{"formula": "4H-carborundum", "case": "Mn incorporated on the Si sublattice, 4H polytype, charge -2, spin 5/2, on the hexagonal site of Si, about C3v symmetry, nucleus: Mn with 4 C at 2.06 to 2.07 Å, part of the defect and with the most spin", "xc": "HSE06 hybrid DFT", "remark": "transition-metal guests' couplings missed their lab check; the orbital term is left out, and may be large", "smallest-magnitude principal value of the ⁵⁵Mn hyperfine tensor [MHz]": -76.0, "intermediate-magnitude principal value of the ⁵⁵Mn hyperfine tensor [MHz]": -76.0, "largest-magnitude principal value of the ⁵⁵Mn hyperfine tensor [MHz]": -77.1, "contact hyperfine coupling of manganese-55 arising from core spin polarization [MHz]": -208}
{"formula": "beta-Ga2O3", "sg": "C2/m", "case": "Mn on Ga's site, charge 0, spin 2, on the Ga site with 6 O at a mean 2.00 Å, about C1 symmetry, nucleus: Mn with 6 O at 1.92 to 2.21 Å, part of the defect and with the most spin", "xc": "HSE06 hybrid DFT", "remark": "transition-metal guests' couplings missed their lab check; the orbital term is left out, and may be large", "smallest-magnitude principal value of the ⁵⁵Mn hyperfine tensor [MHz]": -66.1, "intermediate-magnitude principal value of the ⁵⁵Mn hyperfine tensor [MHz]": -153, "largest-magnitude principal value of the ⁵⁵Mn hyperfine tensor [MHz]": -174, "contact hyperfine coupling of manganese-55 arising from core spin polarization [MHz]": -244}